formula, space group, functional, theoretical direct gap E_g^dir [eV], theoretical E_g (with SOC) [eV], theoretical spin-orbit-corrected direct band-gap energy [eV]
YbGeI4, C2/m, HSE06, 2.05, 1.44, 1.45